harmonic transition-state theory on RPBE//rev-vdW-DF2 predicts that CHOH_ads → COH_ads + H_ads on silicon-terminated TiSi2(111) with the C54 structure has a log10 of the forward rate constant in s⁻¹ at 200 °C of 7.4, a log10 of the forward rate constant in s⁻¹ at 300 °C of 8.4, a log10 of the forward rate constant in s⁻¹ at 400 °C of 9.2 and a lg(k_rev/s⁻¹) at 300 °C, site-normalised, unit coverages of 9.0.
LC-ωPBE-D3(BJ)/SMD//B3LYP-D4 predicts that the aqueous cleavage of the Si-Si bond of Si(GeH3)(SiH3)(OH)-SiH3 (a cluster model of SiGe) by F⁻ (3 further explicit waters, etchant at 1 mol/L, an alternative to the lowest path found, associative path) (remark: this method missed its lab check) has a Gibbs free energy barrier at 25 °C (largest rise from the reactants or any preceding minimum) of 95.3 kJ mol⁻¹.